Simulation summary

- Ca2ScPt7P3 [I-4m2], neutral Sc-on-Pt antisite defect (ScPt) (site 2 of 4), pure-element reservoirs, 26-atom supercell: PBEsol ΔEf 0.6 eV